Simulation summary

Task: estimate the PBEsol result for zirconium copper phosphide (Zr6CuP2) in P-62m, #189.
Answer: incompressibility 137 GPa

Q: What does PET-MAD-S 1.6 (machine-learned potential) give for MgCd3Se2Te2 in Cmm2, #35?
A: The incompressibility is 42 GPa.

Q: What does Stillinger-Weber (force field) give for Cd2Zn2SeTe3 in P3m1, #156?
A: The incompressibility is 50 GPa.

Q: What does PET-OMat-S (machine-learned potential) give for CsKZn2Bi2 in P-3m1?
A: The incompressibility is 17 GPa.